amorphous HfO2 with a surface OH density of 6.7 nm⁻², surface O atom (bonded to Hf, and to Al of the adsorbate; 0.1 Å below the adsorbate-free surface's top heavy atom) beside the adsorbed product of the step O-H* + AlMe2(OiPr) → O-AlMe(OiPr)* + CH4, surface coverage 0.84 nm⁻²; HSE06 ΔSCF on r2SCAN+rVV10 geometries (remark: its lab check passed, but had no case like this; one small patch, and a learned potential made the glass; the product may have lower forms); O 1s core ionization energy (relative to the vacuum level of the surface with no adsorbate, calibrated using one experimental peak) 534.22 eV; oxygen 1s core-electron binding energy shift (ΔCEBE) from the same level in the substrate -0.13 eV